{"compound": "amorphous InGaZnO4 of low density (5.24 g/cm³)", "system": "O atom (bonded to 1 In and 3 Zn; to 2 In and 2 Zn without the defect; 3.96 Å from the defect) at an O vacancy holding one H (charge +1; as H on metal; the missing O was bonded to 1 In, 1 Ga and 1 Zn; nearest metals Ga at 1.6 Å, Zn at 2.1 Å, In at 2.5 Å, Zn at 3.0 Å and In at 3.6 Å)", "method": "r2SCAN meta-GGA", "remark": "not checked against measurements; a learned potential made the glass; without the cell's charged background, about 0.2 eV higher per unit of positive charge; with the core hole its sign may differ", "initial-state O 1s binding-energy shift (relative to its element's mean in the defect-free film) [eV]": -0.31, "initial-state O 1s binding-energy shift (relative to the same atom without the defect) [eV]": -0.18}